DFT results

cesium silver yttrium chloride Cs<sub>2</sub>AgYCl<sub>6</sub> (Fm-3m, No. 225), uniaxial strain ∥ [001]: +1.5% / PET-MAD-S 1.6 (machine-learned potential) / mean atomic volume: 31 A^3/atom